DFT results

B3LYP-D4/C-PCM run on intermediate in the aqueous oxidation of the Si-H bond of Si(GeH3)(SiH3)(OH)-H (a cluster model of SiGe) by H2O2, 3 further explicit waters, etchant at 1 mol/L, multistep oxidation; at this point: adduct finished: Si-H distance (bond to the leaving group) = 1.545 Å
r2SCAN+rVV10 run on atomic O adsorbed on α-quartz SiO2(10-10) with 7.6 vicinal silanols per nm², coverage 0.76 per nm² (remark: at best metastable, as a reacted form is lower in r2SCAN+rVV10; a bond of the surface opens) finished: deformation energy of the surface = 3.79 eV, interaction energy of the deformed adsorbate and surface = -4.99 eV, nonlocal dispersion term of the adsorption energy = -0.11 eV, zero-point energy change on adsorption = 0.10 eV, highest harmonic wavenumber of the adsorbate = 966 cm-1
r2SCAN-D4//ωB97X-D3(BJ) run on gaseous Hf(NCO)3, name: tris(isocyanato)hafnium (remark: not checked against measurements) finished: vertical ionization energy = 7.65 eV, adiabatic ionization energy = 7.18 eV, vertical electron affinity = 1.16 eV, adiabatic electron affinity = 1.20 eV, anion vertical detachment energy = 1.40 eV
ωB97M-V//ωB97X-D3(BJ) run on gas-phase fragmentation of TiF₃(OH)⁺ to F⁺ and neutral TiF₂(OH) (remark: not checked against measurements) finished: dissociation energy at 0 K = 10.96 eV
HSE06 on r2SCAN+rVV10 geometries run on polar orthorhombic (Pca21) Hf₀.₅Zr₀.₅O₂ with La on 6.25% of the cation sites and compensating vacancies on 1.56% of the O sites, (111) film at +2% biaxial strain, one quasi-random Hf15Zr15La2O63 cell, uniform polarization reversal through the tetragonal structure (remark: the tetragonal structure is distorted) finished: calculated band gap (at the transition state) = 4.88 eV
HSE06+rVV10 on r2SCAN+rVV10 geometries run on one Ir atom on suspended single-layer 1H-MoS₂ with a vacancy cluster of one Mo plus its six nearest-neighbour S atoms (remark: the same calculation in r2SCAN+rVV10 missed its lab check; the empty opening is metastable) finished: binding energy (at its deepest site, against the free atom, positive if bound) = 7.89 eV, energy relative to an adatom on the pristine sheet (at its deepest site) = -4.86 eV
HSE run on substitutional fluorine impurity (F_O) in an amorphous oxide of In and Ga in the atomic ratio 1:5, at an O site originally bonded to Ga at 1.91 Å, Ga at 2.06 Å, Ga at 2.07 Å, In at 2.33 Å, Fermi level at the conduction band minimum, against ½F2 and ½O2 (remark: a learned potential made the glass; not checked against measurements; one site in one model) finished: formation energy (charge +1) = -0.62 eV, formation energy (charge -1) = 0.70 eV
optB86b-vdW run on bilayer HfSe₂ (antiparallel, AbC AcB stacking), under a vertical pressure of 1 GPa, sites lettered from the bottom, anions in capitals (remark: not checked against measurements) finished: valence band maximum relative to the vacuum above = -5.531 eV, conduction band minimum relative to the vacuum above = -5.128 eV
GGA-PBEsol run on bare buckled-dimer Si(100)-p(2×2) surface, band of the Si-N stretch of N bonded to two C and Si (mixed with the motion of the slab's own bonds; one mode per cell) at the reacting site after the step Hf(NEtMe)4 → Hf(NEtMe)3* + NEtMe*, 1.2 nm² cell (remark: not checked against measurements; the product may have lower forms; rough, from few k-points) finished: infrared intensity (per cell, summed over both in-plane directions) = 15 km/mol
detailed balance with unit sticking on RPBE//rev-vdW-DF2 run on SiH₃Cl adspecies on the Si termination of Mo₃Si(110) (remark: the same calculation in rev-vdW-DF2 missed its lab check on binding energies) finished: log10 of the desorption rate constant in s⁻¹ (200 °C) = 7.8, log10 of the desorption rate constant in s⁻¹ (300 °C) = 9.3, log10 of the desorption rate constant in s⁻¹ (400 °C) = 10.4
r²SCAN run on Mo in Im-3m, in uniaxial strain normal to (110), lateral lattice held finished: strain energy (at 1.2% tensile strain) = 2.9 meV/atom, strain energy (at 3% tensile strain) = 17.7 meV/atom, strain energy (at 6% tensile strain) = 67.1 meV/atom, strain energy (at 9% tensile strain) = 142.1 meV/atom, strain energy (at 12% tensile strain) = 237.0 meV/atom, strain energy (at 15% tensile strain) = 345.7 meV/atom
r2SCAN with semicore states run on amorphous In-Ga-Zn-O (In:Ga:Zn = 2:1:1), O atom (bonded to 2 In and 2 Zn at 1.94 to 2.25 Å), defect-free, quenched sample 6 (remark: such values missed their lab check; a learned potential made the glass) finished: quadrupole coupling C_Q of ¹⁷O = 2.06 MHz
optB86b-vdW run on bilayer of MoSSe (Se-Mo-S from the bottom) on MoSSe (S-Mo-Se from the bottom) sliding from AbA BcB to AbA CaC stacking, sites lettered from the bottom, anions in capitals (remark: not checked against measurements; sensitive to the choice of valence shells) finished: energy of a shear domain wall (Frenkel-Kontorova model) = 0.881 eV/nm, energy of a tensile domain wall (Frenkel-Kontorova model) = 1.415 eV/nm, width of a tensile domain wall (Frenkel-Kontorova model) = 6.50 nm
harmonic transition-state theory on rev-vdW-DF2 run on decomposition of adsorbed CHCCHCHC to adsorbed CCHCHC and adsorbed CH on Al-terminated θ-CuAl₂(001) (remark: this method missed its lab check on barriers; the surface itself rearranges) finished: log10 of the forward rate constant in s⁻¹ (200 °C) = -3.2, log10 of the forward rate constant in s⁻¹ (300 °C) = -0.4, log10 of the forward rate constant in s⁻¹ (400 °C) = 1.7, log10 of the backward rate constant in s⁻¹ (300 °C, per site at unit coverages) = 2.7
r2SCAN+rVV10 run on BF3 adsorbed on hydroxylated wurtzite ZnO(10-10), with 3.0 terminal OH, 3.0 bridging OH and 3.0 H2O per nm², coverage 0.75 per nm², intact finished: shortest bond from adsorbate B to surface O = 1.48 Å, shortest hydrogen bond (O-H···F, from the surface's H to the acceptor) = 1.68 Å, largest change in B-F bond length on adsorption = 0.123 Å
PBE0-D3(BJ) run on gaseous Hf(NH2)(OMe)3 finished: Hf-N distance (centre to ligand) = 2.037 Å, Hf-O distance (centre to ligand) = 1.919 Å, intrinsic atomic orbital charge on the central Hf = 1.56 e, Bader charge on the central Hf = 2.65 e
r2SCAN-D4//ωB97X-D3(BJ) run on gas-phase electron–SiH₃Cl collision process yielding the SiH₃⁺ fragment ion, a neutral Cl atom and 2 free electrons (remark: not checked against measurements) finished: thermochemical threshold energy at 0 K = 12.86 eV
r2SCAN + T-matrix and Boltzmann transport run on MgO in Fm-3m, As on Mg's site, charge +3, no free-carrier scattering, 1e20 defects/cm³ (remark: this method missed its lab check on dopants that give free carriers; the defect's scattering is probably a little low) finished: mean phonon-defect scattering rate (2 THz) = 1.1 ns⁻¹, mean phonon-defect scattering rate (3 THz) = 5.9 ns⁻¹, mean phonon-defect scattering rate (4 THz) = 31 ns⁻¹, mean phonon-defect scattering rate (6 THz) = 200 ns⁻¹, mean phonon-defect scattering rate (8 THz) = 140 ns⁻¹, mean phonon-defect scattering rate (12 THz) = 190 ns⁻¹
PBEsol on r2SCAN geometries run on Cu substituting for W in amorphous WN, mean over sites (remark: not checked against measurements; a learned potential made the glass) finished: substitution energy (against bulk Cu and bulk W) = 1.33 eV
ωB97M-V//ωB97X-D3(BJ) run on gas-phase dissociative electron attachment e⁻ + V(O)Me → VO⁻ + CH3 (remark: not checked against measurements) finished: thermochemical threshold energy at 0 K = 1.27 eV
LAK run on Ba₃Rh₄Ge₁₆ in I4/mmm, r2SCAN structure finished: product ρλ of resistivity and mean free path (constant mean free path, along a) = 18.4 ×10⁻¹⁶ Ω m², product ρλ of resistivity and mean free path (constant mean free path, along c) = 31.9 ×10⁻¹⁶ Ω m², product ρλ of resistivity and mean free path (constant mean free path, from the conductivity's mean over directions) = 21.5 ×10⁻¹⁶ Ω m²
scalar-relativistic r2SCAN run on iron–nickel neutral-atom pair in isolation, lowest electronic state found, relative to the separate atoms (remark: not checked against measurements) finished: interaction energy (0.6 Å apart) = 592.6 eV, interaction energy (0.7 Å apart) = 326.0 eV, interaction energy (0.8 Å apart) = 188.6 eV, interaction energy (0.9 Å apart) = 111.2 eV, interaction energy (1 Å apart) = 65.87 eV, interaction energy (1.1 Å apart) = 38.81 eV
LAK on r2SCAN geometries run on non-crystalline In-Ga oxide of metal composition In:Ga = 1:2, O atom (bonded to 2 In and 2 Ga; 2.74 Å from the defect) at interstitial H (charge -1; as a hydroxyl; nearest metals Ga at 2.5 Å, In at 2.6 Å, Ga at 2.6 Å, In at 2.8 Å and Ga at 2.9 Å) (remark: such values missed their lab check; a learned potential made the glass; metals trap two of the electrons, and in HSE06 such forms are almost never as stable as charge +1; includes a lasting rearrangement of the glass) finished: quadrupole coupling C_Q of ¹⁷O = 3.18 MHz
rev-vdW-DF2//r2SCAN+rVV10 run on CaF2(111), reaction Ca(NH3)* + 2 F* → Ca vacancy + CaF2(NH3)(g) at a top Ca atom (originally bonded to 7 F), 1.52 nm² cell (remark: not checked against measurements) finished: desorption energy of the etch product = 5.59 eV